Calculated properties

Ni substituting for Al at the Σ5 (310)[001] symmetric tilt grain boundary in CsCl-type NiAl, substituting on the most open Al site, one antisite atom per 0.78 nm² by DFT (r2SCAN) (remark: not checked against measurements) -> segregation energy from a substitutional site in bulk NiAl (negative if bound) 0.07 eV